Formula  Symmetry  Method  Shear modulus [GPa]  Young's modulus [GPa]
monoclinic AgCuZrTe3  C2/m  r²SCAN+rVV10  22  56
triclinic BiSc3Ge6Te12  P-1  r²SCAN  24  57